Computed values

actinium technetium germanide AcTcGe (P4/nmm)
functional: r2SCAN
net magnetic moment: 0.00 μB/atom

antimony(III) telluride (C2/m)
functional: r2SCAN+rVV10
net magnetic moment: 0.00 μB/atom

titanium vanadium molybdenum oxide TiVMo2O6 (R3)
functional: r2SCAN+U+rVV10
net magnetic moment: 0.00 μB/atom

intermetallic La4Y3Pd3 (P6_3mc)
functional: PBE
net magnetic moment: 0.00 μB/atom

Ti2OsIrCu2 (P4mm)
functional: PBE
net magnetic moment: 0.00 μB/atom

potassium palladium hydride K3PdH5 (P4/mbm)
functional: r2SCAN
net magnetic moment: 0.00 μB/atom

sodium magnesium arsenide NaMgAs (F-43m)
functional: r2SCAN
net magnetic moment: 0.00 μB/atom

RbSO4F (P-1)
functional: r2SCAN
net magnetic moment: 0.00 μB/atom

palladium antimonide Pd2Sb (P-62m)
functional: r2SCAN
net magnetic moment: 0.00 μB/atom

terbium tetraboride (P4/mbm)
functional: PBE
remark: 4f moments left out
net magnetic moment: 0.00 μB/atom

palladium bismuth antimonide Pd4BiSb12 (Im-3)
functional: r2SCAN
net magnetic moment: 0.00 μB/atom

ytterbium gold arsenide YbAuAs (P-62m)
functional: r2SCAN
net magnetic moment: 0.00 μB/atom

cesium potassium thallium fluoride Cs2KTlF6 (Fm-3m)
functional: r2SCAN
net magnetic moment: 0.00 μB/atom

cobalt manganese selenide CoMnSe2 (R3m)
functional: r2SCAN
net magnetic moment: 0.00 μB/atom

intermetallic EuLu3Al4 (I4/mmm)
functional: PBE
net magnetic moment: 0.00 μB/atom

potassium neodymium palladium oxide KNdPdO3 (C2/m)
functional: PBE
remark: 4f moments left out
net magnetic moment: 0.00 μB/atom